Calculated properties

HLE16 gives a freestanding sheet of Bi<sub>2</sub>Sb<sub>4</sub>S<sub>3</sub>Te<sub>6</sub> [Cm, no. 8] (1 ML) a computed E<sub>gap</sub> of 1.0 eV.
WC predicts that Ga<sub>5</sub>P<sub>2</sub>AsSb<sub>2</sub>(100) [Imm2, no. 44] (8.1 Å thick film) has a computed E<sub>gap</sub> of 0.6 eV.
WC predicts that the (001) surface of Ti3W [Cmcm] (4.4 Å film) has a computed E<sub>gap</sub> of 0.0 eV.
vdW-DF2 gives the (101) surface of TaPd5Al4 [P4/mmm] (11.6 Å film) a computed E<sub>gap</sub> of 0.0 eV.